Calculated properties

1. amorphous HfO$_{2}$ film surface with an areal OH density of 6.7/nm², reaction Si(nBu)(OH)3 → Si(nBu)(OH)2* + OH* (Si(nBu)(OH)3 = butyltrihydroxysilane), supercell area of 1.19 nm²: r²SCAN+rVV10 (remark: one patch of a glass that a learned potential made; other bonds change too) length of the new Si-O bond in the product 1.70 Å, length of the new O-Hf bond in the product 2.11 Å
2. c-boron nitride, B-site W, neutral charge state with 1 unpaired electron: HSE06 (partly with r²SCAN force constants) + T-matrix (remark: not checked against measurements; leaves out scattering by the defect's spin or reorientation; from a small supercell, whose images affect the defect strongly; the force constants are rough) resonant phonon-scattering frequency 2.5 THz
3. surface decomposition of SiH$_{3}$I* to SiH$_{3}$* + I* on the Si termination of NbSi$_{2}$(10$\bar{1}$2): optB88-vdW//rev-vdW-DF2 (remark: the same calculation in rev-vdW-DF2 missed its lab check; it probably has a faster way to split) activation barrier from the adsorbed reactant 0.20 eV, energy of the transition state relative to the gas-phase reactant -0.33 eV
4. gas-phase dissociation BCl(NMe3)⁺ → B(NMe3) + Cl⁺: ωB97M-V//ωB97X-D3(BJ) (remark: not checked against measurements) dissociation energy at 0 K 11.87 eV
5. a bilayer of H-WSTe (S-W-Te from the bottom) on WSe2 in AbA BaB stacking, sites lettered from the bottom, anions in capitals, strained to a common lattice: DFT (LDA) (remark: not checked against measurements) interlayer spacing between the facing atomic planes 2.991 Å, electrostatic potential step (vacuum above minus below) 1314.9 mV, interlayer shear mode of rigid layers 16.0 cm-1, interlayer breathing mode of rigid layers 28.2 cm-1
6. HfIr3B4 [P63/m], r2SCAN structure: hybrid DFT (HSE06) ballistic conductance per area (across the (0001) plane) 0.493 ×10¹⁵ S/m², ballistic conductance per area (across the (10-10) plane) 0.280 ×10¹⁵ S/m², ballistic conductance per area (across the (11-20) plane) 0.278 ×10¹⁵ S/m², ballistic conductance per area (across the (10-11) plane) 0.457 ×10¹⁵ S/m²
7. an isolated pair of neutral Mg and Fe atoms, lowest electronic state found, spin-unrestricted: scalar-relativistic MP2 (remark: less sure, as one determinant describes the pair poorly; unlike r2SCAN's) net number of unpaired spins (1.2 Å apart) 0.00
8. elementary step CH$_{2}$CHCHCH$_{2}$O* + O* → CH$_{2}$CHCCH$_{2}$O* + OH* on Ru(10$\bar{1}$5): RPBE//rev-vdW-DF2 (remark: not checked against measurements) reaction energy (each species adsorbed separately) 0.90 eV
9. loss of one F atom from adsorbed CF$_{3}$C(O)CC(CF$_{3}$)O to the Cu(111) surface, leaving CF$_{2}$C(O)CC(CF$_{3}$)O* and F*: rev-vdW-DF2 C-F distance in the transition state (breaking bond) 1.98 Å, magnitude of the transition state's imaginary frequency (rigid slab) 297 cm-1, net Bader charge on the adsorbate in the transition state -1.45 e, zero-point correction to the forward barrier -0.07 eV
10. CpH adsorbed on Ni-terminated δ-Ni2Si(100) (axes b < a < c): RPBE//rev-vdW-DF2 (remark: the same calculation in rev-vdW-DF2 missed its lab check) adsorption energy (negative if bound) -0.99 eV, formation energy (against CH4(g) and H2(g)) 5.51 eV
11. gas-phase dissociative electron attachment e⁻ + CH2FCH=CH2 → C2H3⁻ + CH2F, parent molecule: 3-fluoropropene: r²SCAN-D4//ωB97X-D3(BJ) (remark: not checked against measurements) thermochemical threshold energy at 0 K 3.52 eV
12. a-Si$_{3}$N$_{4}$ surface bearing 4.3 NH$_{2}$ groups and 4.3 NH groups per nm², reaction N-H* + MoCp2H2 → N-MoH(C5H5)2* + H2 (MoCp2H2 = bis(cyclopentadienyl)dihydridomolybdenum) at a full inhibitor layer of acetylacetone (enol) (bound by Hacac + NH2* → C5H7O2* + NH3; 3.4 per nm²), 1.16 nm² slab cell, gas phase at 10 Pa: transition-state theory on HSE06-D3(BJ)//r²SCAN+rVV10 (remark: not checked against measurements; from a constrained structure, not a true saddle; its edge-sharing tetrahedra may be unusually reactive; its electronic state is in doubt; one patch of a glass that a learned potential made; the final products' energy is unknown; the slab has a lower form; with estimated vibrations) log10 of the net rate per site in s⁻¹, ignoring competing reactions (150 °C) -73.0, log10 of the net rate per site in s⁻¹, ignoring competing reactions (250 °C) -59.4, log10 of the net rate per site in s⁻¹, ignoring competing reactions (350 °C) -50.1
13. silicon-I, divacancy, total magnetic moment 1 μB for q = +1 and 0 μB for q = 0: DFT (r2SCAN) (remark: may be a broken-symmetry spin state; such barriers missed their lab check, and real ones can be far lower) Marcus capture barrier (electron capture at charge +1) 2.13 eV, classical capture barrier from the configuration-coordinate curves (hole capture at charge 0) 0.00 eV, Marcus capture barrier (hole capture at charge 0) 0.00 eV
14. NH$_{3}$* → NH$_{2}$* + H* on Ir(111) already carrying 7.8 × 10¹⁴ F adatoms/cm², A = 1.03 nm²: rev-vdW-DF2 (remark: not checked against measurements) reaction energy (each species adsorbed separately) 1.20 eV
15. bare C54-TiSi2(001) versus amorphous SiO2 with 4.1 OH per nm², initial uptake of MoOF4 with no inhibitor, precursor at 10 Pa: transition-state theory on rev-vdW-DF2//r²SCAN+rVV10 (no better than guessing on published processes) (remark: this method missed its lab check on sticking probabilities; first steps on ideal surfaces, not a film's selectivity; one patch of a glass that a learned potential made; the slab has a lower form; this approach missed its lab check on selectivity; uptake on TiSi2(001) may be too high) log10 of the uptake rate on TiSi2(001) over that on SiO2 (250 °C) 0.7, log10 of the uptake rate on TiSi2(001) over that on SiO2 (400 °C) 1.5, log10 of the uptake rate on TiSi2(001) over that on SiO2 (550 °C) 2.1
16. (100)-(2×1) Si$_{0.5}$Ge$_{0.5}$ with one H on each dimer atom, etch step (*Ge)(*GeH)(*Si)SiH + HF(g) + HF(g) → (*Ge)(*GeH)(*Si)SiF + HF(g) + H2(g) (HF replacing H, with a second HF as the proton's relay), four-coordinate silicon site, initial bond distances 1.49 Å to hydrogen, 2.36 Å to silicon, 2.40 and 2.45 Å to germanium, 1.22 nm² cell: rev-vdW-DF2//r²SCAN+rVV10 (remark: not checked against measurements; one random arrangement of the alloy) co-adsorption energy of both molecules before reaction (negative if bound) -0.48 eV, reaction energy (from the separated reactants to the separated products) -1.00 eV, reaction energy (from the separated reactants to the adsorbed products, before desorption) -1.38 eV, desorption energy of both gaseous products 0.38 eV
17. Al(N(CH3)2)2Cp adsorbed on Al-terminated Al3Ta(110): rev-vdW-DF2 zero-point energy change on adsorption 0.08 eV, net Bader charge on the adsorbate -1.05 e, work function change on adsorption (one adsorbate per 1.86 nm²) -0.64 eV, highest harmonic wavenumber of the adsorbate 3159 cm-1
18. ScF$_{3}$(100) surface at a six-coordinate site, reaction Sc* + 3 F* + CH4(g) → Sc vacancy + ScF2(CH3)(g) + HF(g) at a top Sc atom (originally bonded to 6 F), cell area 1.62 nm²: ωB97M-V//r²SCAN+rVV10 (remark: r2SCAN+rVV10 missed its lab check on which materials etch; includes a rearrangement of the surface; the vacancy's form may be peculiar to r2SCAN+rVV10) overall reaction energy per atom removed 7.16 eV
19. amorphous TiO$_{2}$ film surface with an areal OH density of 4.1/nm², reaction [C5H7O2]* + Ru(tmm)(CO)3 → [C5H7O2]Ru(tmm)(CO)2* + CO (Ru(tmm)(CO)3 = tricarbonyl(trimethylenemethane)ruthenium) at a full inhibitor layer of acetylacetone (enol) (bound by Hacac + OH* → C5H7O2* + H2O; 2.0 per nm²), less one molecule per cell,, 1.46 nm² slab cell, gas phase at 10 Pa: transition-state theory on optB88-vdW//r²SCAN+rVV10 (remark: not checked against measurements; an unconfirmed saddle; one patch of a glass that a learned potential made; with estimated vibrations) log10 of the rate constant of the reaction from the adsorbed state in s⁻¹ (250 °C) -6.2
20. 4H-silicon carbide [P6$_{3}$mc, hexagonal], interstitial Ni, 4H polytype, neutral charge state, defect concentration 1 × 10²⁰ cm⁻³: HSE06 (partly with r²SCAN force constants) + T-matrix and Boltzmann transport (remark: the same calculation in r2SCAN missed its lab check; from a small supercell, whose images affect the defect strongly) lattice thermal conductivity at 300 K (perpendicular to c) 217 W/(m K), lattice thermal conductivity at 300 K (along c) 184 W/(m K)
21. hydroxylated monoclinic ZrO2(-111), with 4.5 bridging OH per nm², after replacing 4.5 OH per nm² by Br, reaction OH(surface) + 1/2 Br2(g) → Br(surface) + 1/2 O2(g) + 1/2 H2(g), 1.33 nm² cell: r²SCAN+rVV10 (remark: not checked against measurements) mean reaction energy (from zero up to this coverage) 1.58 eV
22. low-density amorphous structure of InGaZnO$_{4}$ at 5.53 grams per cubic centimetre, Ga atom (with a share of the trapped electrons; neighbours O at 1.88, 1.93 and 1.95 Å; nearest metal Zn at 2.55 Å; 1.63 Å from the defect) at an O vacancy (charge 0; the missing O was bonded to 1 In, 1 Ga and 2 Zn; nearest metals Ga at 1.6 Å, Zn at 1.8 Å, In at 2.2 Å, Zn at 2.6 Å and Ga at 3.5 Å): HSE06 ΔSCF on r²SCAN geometries (remark: not checked against measurements; a learned potential made the glass) core-level Ga 2p binding-energy shift (relative to its element's mean in the defect-free film) -0.54 eV
23. bare TiN(100) versus amorphous SiO2 with 4.1 OH per nm², initial uptake of HfCl4 after the inhibitor butanal (100 Pa; a full layer wherever it stays), precursor at 10 Pa: transition-state theory on optB88-vdW//r²SCAN+rVV10 (no better than guessing on published processes) (remark: r2SCAN+rVV10 missed its lab check on sticking probabilities; first steps on ideal surfaces, not a film's selectivity; one patch of a glass that a learned potential made; the limits are for a further step that takes 1 s or no time; the slab has a lower form; this approach missed its lab check on selectivity; uptake on TiN(100) may be too high) lower limit of log10 of the uptake rate on TiN(100) over that on SiO2 (150 °C) -3.8, lower limit of log10 of the uptake rate on TiN(100) over that on SiO2 (250 °C) -6.4, lower limit of log10 of the uptake rate on TiN(100) over that on SiO2 (350 °C) -8.0, upper limit of log10 of the uptake rate on TiN(100) over that on SiO2 (150 °C) -0.2, upper limit of log10 of the uptake rate on TiN(100) over that on SiO2 (250 °C) -0.9, upper limit of log10 of the uptake rate on TiN(100) over that on SiO2 (350 °C) -1.4
24. Al-site Zn at the [001] symmetric tilt Σ5 (210) boundary in the L1₂ intermetallic Al$_{3}$Sc, 1 solute atom per 1.12 nm²: RPBE (remark: not checked against measurements) Rice-Wang change in the work of separation per solute atom (negative if embrittling) (solute at its most stable site on either fracture surface) 0.08 eV
25. NiCp(NO) adsorbed on Ni(111): detailed balance with unit sticking on rev-vdW-DF2 (remark: this method missed its lab check on binding energies) log10 of the desorption rate constant in s⁻¹ (200 °C) -5.4, log10 of the desorption rate constant in s⁻¹ (300 °C) -1.5, log10 of the desorption rate constant in s⁻¹ (400 °C) 1.2
26. Si$_{2}$H$_{6}$* + Cl* → SiH$_{3}$SiH$_{2}$* + HCl* on Si-terminated tetragonal MoSi$_{2}$(112): optB88-vdW//rev-vdW-DF2 (remark: the same calculation in rev-vdW-DF2 missed its lab check) activation barrier from the separately adsorbed reactants 1.51 eV
27. complex of S with a Si dangling bond (back-bond atoms: Ge, O, Si) near the interface of HfO$_{2}$/SiO$_{2}$ on Si$_{0.75}$Ge$_{0.25}$(001) held at the in-plane lattice constant of Si, 0.6 Å deep in Si$_{0.75}$Ge$_{0.25}$, from interface 1 at its top (001) face bordering SiO$_{2}$: TASK (remark: one site in one model; a metastable level in HSE06; a lower structure may be missing; the same calculation in HSE06 missed its lab check) transition level above valence band of Si0.75Ge0.25 (0/-1) 0.04 eV
28. aqueous [Ti(H2PO2)(OH)3(H2O)2], octahedral, singlet, ligand bound by 1 O; ligand, in any protonation state: hypophosphite: ωB97M-V/SMD//B3LYP-D4 with 12 explicit outer waters total intrinsic atomic orbital charge on the outer waters 0.06 e
29. SiH$_{4}$ on GaN(10$\bar{1}$0) capped by one F per surface Ga and one H per surface N, molecular adsorbate, areal density 1.01 nm⁻²: r²SCAN+rVV10 shortest nonbonded distance from adsorbate Si to surface H 2.79 Å, largest change in Si-H bond length on adsorption 0.008 Å
30. LaPt$_{5}$ [P6/mmm, hexagonal], r2SCAN-optimized geometry: LAK + Boltzmann transport with a constant relaxation time (remark: the same calculation in r2SCAN missed its lab check on Hall coefficients for a constant mean free path; so anisotropic that a polycrystal's value can lie far from the mean) ordinary weak-field Hall coefficient at 295 K (negative if electron-like) (field along a) 0.334 ×10⁻¹⁰ m³/C, ordinary weak-field Hall coefficient at 295 K (negative if electron-like) (field along c) 3.32 ×10⁻¹⁰ m³/C, ordinary weak-field Hall coefficient at 295 K (negative if electron-like) (averaged over directions) 1.33 ×10⁻¹⁰ m³/C
31. t-HfO$_{2}$:Ba (P42/nmc) with 6.25% Ba on the cation sublattice and 3.12% charge-compensating V_O on the O sublattice, ε$_{xx}$ = ε$_{yy}$ = +2% referred to the polar phase's (001) plane, this phase's own lowest-energy orientation, one SQS realization, Hf$_{30}$Ba$_{2}$O$_{62}$: DFT (r2SCAN) (remark: not checked against measurements; the tetragonal cell is distorted, and is tetragonal only on average) shortest edge of the pseudocubic cell 5.068 Å, middle edge of the pseudocubic cell 5.130 Å, longest edge of the pseudocubic cell 5.401 Å
32. Mo(110)-(2×1)-O (θ = 1/2, 3-fold hollow sites), C atom (bonded to 3 H and C; 2.5 Å above the adsorbate-free surface's top heavy atom; one of 2 alike) of intact adsorbed AlEt3, surface concentration Γ = 0.89 nm⁻²: r²SCAN ΔSCF on r²SCAN+rVV10 geometries (remark: its lab check passed, but had no case like this; at best metastable, as a reacted form is lower) core-level C 1s binding energy (from the Fermi level, calibrated to one measured line) 284.22 eV